Calculated properties

With r2SCAN+rVV10, we obtain for Sc5HfC4 (C2/m) a V/N of 15.4 A^3/atom.

With HSE06, we obtain for Ba3Sc2MoO9 (P-3m1, no. 164) a computed band gap of 3.16 eV.